According to r2SCAN+D3(BJ), C14H12O8S4 [P-1] (remark: doubtful) has a conduction-band effective mass of 3.21 m_0. According to r2SCAN+D3(BJ), C8H8OSe2 [P-1] (remark: doubtful) has a conduction-band effective mass of 4.95 m_0. At the sX-LDA level, Br3F [Cmc21] shows a conduction-band effective mass of 0.91 m_0. According to TM, CrNa3H6 [C2/m] has a conduction-band effective mass of 0.84 m_0. At the vdW-DF-cx level, PtZrS3Se [Pm] shows a conduction-band effective mass of 0.45 m_0. According to HSE06, MgPb2Se3 [Immm] (+3% (001) biaxial strain, out-of-plane dimension fixed) has a conduction-band effective mass of 0.21 m_0. At the r2SCAN+rVV10 level, C10H8BrN3O2 [P2_1/m] (remark: doubtful) shows a conduction-band effective mass of 8.24 m_0. At the PBEsol level, Sc2Se2Te [Immm] shows a conduction-band effective mass of 0.41 m_0. At the HSE06 level, ZnMg2BN3 [P6_3/mmc] (-2.25% (0001) biaxial strain, out-of-plane dimension fixed) shows a conduction-band effective mass of 0.29 m_0. According to HSE12, ZnLiNaS2 [P3m1] (under biaxial strain of -0.75% in the (0001) plane) has a conduction-band effective mass of 0.23 m_0. According to HSE06+D3(BJ), C17H15PO4 [P1] (remark: doubtful) has a conduction-band effective mass of 3.01 m_0. At the HSE06+D3(BJ) level, monoclinic CBr4 [C2/c] (at 8 GPa) shows a conduction-band effective mass of 1.36 m_0. According to HSE06, Ga2BaB2O7 [R32] has a conduction-band effective mass of 0.56 m_0. At the r2SCAN level, Cd2Cu4SiGeS8 [Amm2] shows a conduction-band effective mass of 0.19 m_0. At the PBEsol level, AlAgGeS4 [I-4] shows a conduction-band effective mass of 0.34 m_0. At the PBEsol level, PbHgMg4Se4Te2 [Cm] (under biaxial strain of -1.5% in the (010) plane) shows a conduction-band effective mass of 0.20 m_0.